We ran harmonic transition-state theory on rev-vdW-DF2 on the dissociation of adsorbed Si2H6 into 2 adsorbed SiH3 on Si-terminated IrSi(011) (lattice parameters b < a < c) (remark: this method missed its lab check on barriers; it probably has a faster way to split; only an estimate, as no saddle converged; further bonds break past the saddle) and found that its log10 of the forward rate constant in s⁻¹ (200 °C) is 6.0, its log10 of the forward rate constant in s⁻¹ (300 °C) is 7.0, its log10 of the forward rate constant in s⁻¹ (400 °C) is 7.6, its log10 of the backward rate constant in s⁻¹ (300 °C, per site at unit coverages) is -13.0 and its log10 of the reaction probability per collision from the gas (300 °C) is -4.8.

When gas-phase SiH2Cl2 activation by Ru(CO)3 through oxidative addition to yield RuH(SiHCl2)(CO)3 is calculated with ωB97X-D3(BJ), the Si-H distance (broken bond, in the product) is 2.72 Å, the Si-H Mayer bond order (broken bond, in the product) is 0.00, the Ru-Si distance (new bond in the product) is 2.27 Å, the Ru-Si Mayer bond order (new bond in the product) is 1.06, the Ru-H distance (new bond in the product) is 1.64 Å and the Ru-H Mayer bond order (new bond in the product) is 0.81.